Simulation summary

- MoSeTe, sheet, +1.5% biaxial strain in its plane: RPBE WF 4.7 eV
- SnMoSSe3, sheet: hybrid DFT (HSE06) (remark: doubtful: this k-mesh is coarse for a metal) WF 5.4 eV
- SnNbSe4, sheet: DFT (PBEsol) WF 5.4 eV
- SnSeTe, sheet: DFT (PBEsol) (remark: doubtful) WF 5.3 eV
- SnMoS4, sheet: hybrid DFT (HSE06) (remark: doubtful: this k-mesh is coarse for a metal) WF 6.1 eV
- TiSSe, sheet, uniaxially strained in-plane by -1.2%, normal to a shortest lattice vector: revPBE WF 5.4 eV
- SnSTe, sheet: DFT (PBEsol) (remark: doubtful) WF 5.5 eV
- GeSb2Se4, sheet: PBE+SOC (remark: doubtful) WF 5.5 eV
- GeSc2Te4, sheet, both in-plane lattice constants changed by +2.4%: optB88-vdW (remark: doubtful) WF 5.0 eV
- ReMoS2Se2, sheet, uniaxially strained in-plane by +1.5%, normal to a shortest lattice vector: rSCAN (remark: doubtful) WF 5.0 eV
- SnHfSe2Te2, sheet: DFT (PBEsol) (remark: doubtful) WF 5.2 eV
- MoSSe, sheet: DFT (PBEsol) (remark: doubtful) WF 4.5 eV